{"compound": "Fe1 Si2", "space_group": "P4/mmm", "system": "ruthenium incorporated on the silicon sublattice, 1 in 16", "method": "rMS-RPBEl", "average DOS within approximately ±0.4 eV of the Fermi level [states/eV per atom]": 0.358}
{"compound": "Li4 O8 Se1 Te1", "space_group": "P222₁", "method": "PBEsol", "ΔH_f [eV per atom]": -1.5}
{"compound": "ordered Zr₀.₅Ti₁.₅VC₃", "space_group": "C2/m", "method": "MACE-MPA-0 (machine-learned potential)", "remark": "without LO-TO splitting", "top zone-centre optical mode [cm-1]": 712}
{"compound": "Li1 Na1 O2 Zn1", "space_group": "C2/m", "system": "(100) facet, 5.3 Å film", "method": "HSE06", "calculated electronic band gap [eV]": 3.4}
{"compound": "Ag1 Sc1 Sn1", "space_group": "P6₃mc", "system": "indium incorporated on the tin sublattice, 1 in 12", "method": "r2SCAN+SOC", "average DOS within approximately ±0.4 eV of the Fermi level [states/eV per atom]": 0.232}
{"compound": "Nb10SeO3", "space_group": "Amm2", "method": "r2SCAN+D3(BJ)", "average volume per atom [A^3/atom]": 16}
{"compound": "Bi2 La3 S1", "space_group": "P3̄m1", "system": "(112̄0) facet, 8.9 Å film", "method": "HISS", "average DOS within approximately ±0.2 eV of the Fermi level [states/eV per atom]": 0.309}
{"compound": "ordered PbS₀.₅Se₀.₃₇₅Te₀.₁₂₅", "space_group": "P1̄", "system": "neutral antisite tellurium on the sulfur sublattice (site 1 of 2), 32-atom cell", "method": "r2SCAN", "average displacement of first-nearest-neighbor atoms away from the defect site [angstrom]": 0.151, "largest displacement magnitude among host-lattice atoms [angstrom]": 0.170}